Computed values

Calculations on the reaction O-[C3H9Si]* + Hf(OtBu)4 → O-Hf(OtBu)3* + [C3H9Si]OtBu (Hf(OtBu)4 = tetrakis(tert-butoxo)hafnium) at a full inhibitor layer of (dimethylamino)trimethylsilane (bound by SiMe3(NMe2) + H* → SiC3H9* + C2H7N; 2.5 per nm²) on a-HfO2 slab with 6.7 surface OH per nm² (in-plane cell area 1.19 nm²) with ωB97M-V//r2SCAN+rVV10 (remark: not checked against measurements; one patch of a glass that a learned potential made) yield a transition-state energy relative to the separated reactants of 0.70 eV, a reaction energy from the separated reactants to the adsorbed products of -0.86 eV and an energy of the separated products relative to the separated reactants of -0.47 eV.
With CCSD(T)//PBE0-D3(BJ), we obtain for the gas-phase reaction MoOCl4 + SiH4 → Mo(O)HCl3 + SiH3Cl (remark: not checked against measurements) a ΔH_rxn at 298 K of -35.7 kJ/mol.
With r2SCAN+rVV10, we obtain for a free-standing Hf0.5Zr0.5O2 slab (parent phase: tetragonal P42/nmc, orientation: (001), cation layers: 6) (1 O replaced (2 F for each) per 26 Å² surface cell per side, layer-by-layer Hf/Zr ordering, indices of the 3.6 × 3.6 × 5.2 Å bulk cell) (remark: not checked against measurements; the film left that phase as it relaxed, and what it became depends on the search) a surface excess stress per side of the slab, parallel to the 5.06 Å cell axis (negative if compressive) of -5.48 N/m, a surface excess stress per side of the slab, at right angles to the 5.06 Å cell axis (negative if compressive) of -4.66 N/m and a magnitude of the excess stress σxy per face (x along the 5.06 Å cell edge) of 1.56 N/m.
Calculations on the reaction Si-O + HF → Si-F + H-O of one molecule with one Si-O bond in amorphous organosilicate dielectric (SiCOH) averaging 0.33 methyl groups per silicon atom (simulated as Si30C10O55H30) (a single typical 1.6 Å bond between the attacked Si (bound to 4 O) and the leaving O (bound to 2 Si, bond angle 164°)) with transition-state theory on r2SCAN+rVV10 (remark: not checked against measurements; the glass is a bond-switching model; may be several orders of magnitude too high; the highest of 2 saddles; a higher saddle may lie on the way; no tunnelling or back reaction) yield a log10 rate coefficient (s⁻¹, molecule already at the bond, 25 °C) of -10.7 and a log10 of the reaction rate per bond in s⁻¹ at 25 °C, in equilibrium with the gas at 1 bar of -10.8.